DFT results

In the lab, TiO2 (anatase, I41/amd) shows a hole mass of 0.8 m_e (298 K). PBEsol+U predicts that pyrite-type TiO2 has a reciprocal of the direction-averaged inverse hole effective mass of 0.826 m0.
Experimentally, ZnSe (F-43m) has a shear modulus of 29.1 GPa and a Young's modulus of 70.97 GPa. Experimentally, ZnSe (zincblende, F-43m) has a hole mass of 0.6 m_e (300 K). optB88-vdW gives ZnSe (R3m) a reciprocal of the direction-averaged inverse hole effective mass of 0.247 m0, a Voigt–Reuss–Hill shear modulus of 25.71 GPa, a modulus of elasticity (Hill average) of 68.26 GPa, an elastic constant C11 of 99.24 GPa and an elastic constant C12 of 52.81 GPa.
mTASK gives LiTaTe2 (P6_3/mmc) a reciprocal of the direction-averaged inverse hole effective mass of 0.763 m0.
r2SCAN meta-GGA gives Mg8SeTe7 (Pmm2) a reciprocal of the direction-averaged inverse hole effective mass of 0.480 m0.
DFT-LDA predicts that CS14 (R-3m) (at a pressure of 6 GPa) (remark: doubtful) has a reciprocal of the direction-averaged inverse hole effective mass of 1.067 m0.
r2SCAN+rVV10 predicts that BaCa3O4 (Cmmm) (remark: doubtful) has a reciprocal of the direction-averaged inverse hole effective mass of 1.035 m0.
GGA-PBEsol gives Rb2GeClBr5 (I4mm) (biaxially strained by +2.4% in the (001) plane) (remark: doubtful) a reciprocal of the direction-averaged inverse hole effective mass of 1.097 m0.
r2SCAN meta-GGA gives orthorhombic Ba2In2O5 (+1% biaxial (001) strain at constant perpendicular cell length) (remark: doubtful) a reciprocal of the direction-averaged inverse hole effective mass of 0.739 m0.
DFT-LDA gives LaYO3 (P-6m2) (biaxially strained by -1.6% in the (0001) plane) a reciprocal of the direction-averaged inverse hole effective mass of 1.505 m0, an energy relative to the unstrained structure of 7.245 meV/atom and a mean in-plane stress σ∥ (positive = tensile) of -3.551 GPa.
TPSS predicts that Mg2Zn2SiGeO8 (Cm) (remark: doubtful) has a reciprocal of the direction-averaged inverse hole effective mass of 3.366 m0.
r2SCAN meta-GGA gives Sc3GaAl2N6 (Cm) (-1.6% strain applied along the [001] axis) a reciprocal of the direction-averaged inverse hole effective mass of 0.616 m0, an energy relative to the unstrained structure of 2.653 meV/atom and a σ_uniaxial (tensile > 0) of -4.115 GPa.
r2SCAN+rVV10 gives orthorhombic KAlO2 (biaxially strained by +0.8% in the (001) plane) (remark: doubtful) a reciprocal of the direction-averaged inverse hole effective mass of 4.208 m0.
DFT-LDA predicts that MgWN2 (P6_3/mmc) (biaxially strained by +2% in the (0001) plane) has a reciprocal of the direction-averaged inverse hole effective mass of 0.348 m0.
PBEsol+D3(BJ) predicts that CaS2C2O6Br6 (R-3) (remark: doubtful) has a reciprocal of the direction-averaged inverse hole effective mass of 1.857 m0.
GGA-PBEsol predicts that MgZnGa2Al2O8 (Imm2) (biaxially strained by -1% in the (001) plane) (remark: doubtful) has a reciprocal of the direction-averaged inverse hole effective mass of 1.980 m0.
DFT-LDA gives Ba2GaNbO6 (P4/mmm) (remark: doubtful) a reciprocal of the direction-averaged inverse hole effective mass of 1.380 m0.
mBJ gives BaSrBi4O12 (C2/m) (biaxially strained by -1.6% in the (001) plane) (remark: doubtful) a reciprocal of the direction-averaged inverse hole effective mass of 4.211 m0.
mBJ predicts that YCuS2 (P3m1) has a reciprocal of the direction-averaged inverse hole effective mass of 1.152 m0.
When unstrained SiC (phase not stated) is measured, the hole mass is 1 m_e (mean value). r2SCAN+D4 predicts that 87R-SiC (biaxially strained by +1.6% in the (0001) plane) (remark: doubtful: the result may have an error that comes from the set-up or the analysis) has a reciprocal of the direction-averaged inverse hole effective mass of 0.573 m0.
r2SCAN+rVV10 predicts that Be2Mg3Se2Te3 (R3m) (biaxially strained by +2% in the (0001) plane) has a reciprocal of the direction-averaged inverse hole effective mass of 0.502 m0, an energy relative to the unstrained structure of 5.587 meV/atom and a mean in-plane stress σ∥ (positive = tensile) of 1.688 GPa.
r2SCAN meta-GGA gives PbSr4O5 (C2/m) (remark: doubtful) a reciprocal of the direction-averaged inverse hole effective mass of 4.013 m0.
BEEF-vdW predicts that InAl3STe5 (Cm) has a reciprocal of the direction-averaged inverse hole effective mass of 0.403 m0.
LDA (VWN) predicts that Li2TeI6 (R-3) has a reciprocal of the direction-averaged inverse hole effective mass of 1.681 m0.
r2SCAN meta-GGA predicts that Pb6Cd4Se4TeS5 (Pm) has a reciprocal of the direction-averaged inverse hole effective mass of 0.311 m0.
PBEsol+D3(BJ) gives POI3 (Pmn2_1) a reciprocal of the direction-averaged inverse hole effective mass of 1.377 m0.
rVV10 predicts that CF4 phase II (at a pressure of 4 GPa) (remark: doubtful) has a reciprocal of the direction-averaged inverse hole effective mass of 5.916 m0.
vdW-DF3-opt1 predicts that YScO4 (Cm) has a reciprocal of the direction-averaged inverse hole effective mass of 1.909 m0.
GAM predicts that MgGeAl2In2O8 (Cm) has a reciprocal of the direction-averaged inverse hole effective mass of 1.717 m0.
PBEsol+D4 predicts that Mg2CdZnO4 (P3m1) has a reciprocal of the direction-averaged inverse hole effective mass of 0.932 m0.
BLYP predicts that Mg4ZnSSe4 (P1) has a reciprocal of the direction-averaged inverse hole effective mass of 0.519 m0.
r2SCAN meta-GGA predicts that AgC2N3 (Pnma) (biaxially strained by +2.4% in the (100) plane) (remark: doubtful) has a reciprocal of the direction-averaged inverse hole effective mass of 1.264 m0.
GGA-PBEsol predicts that Al3VO7 (R3m) (on the lattice of Ga3VO7) has a reciprocal of the direction-averaged inverse hole effective mass of 2.229 m0.